First-principles data

Calculations on In3Sb2P [I-4m2] with PBE+D3(BJ) (remark: doubtful: the cell and its end members may not have kept one structure) yield an excess enthalpy over a mechanical mixture of F-43m InSb and F-43m InP of 42.05 meV per atom.